DFT results

4H-SiC in P6₃mc, Cl_C, 4H polytype, charge +2, spin 1/2, on the hexagonal site of C, about Cs symmetry, nucleus: C with 4 Si at 1.83 to 1.90 Å, 1.83 Å from the atom with the most spin, mean of 2 alike by PBEsol on HSE06 geometries => ¹³C Fermi contact term a 12.2 MHz, dipolar part of the ¹³C hyperfine interaction, (A∥ − A_iso)/2 1.93 MHz, spin-up minus spin-down electron count in the atom's Voronoi cell 0.025 electrons